Calculated properties

Task: estimate the DFT (PBEsol) result for the (11-20) face of WC-type hafnium monosulfide (P-6m2) (8.4 Å film).
Answer: work function 3.68 eV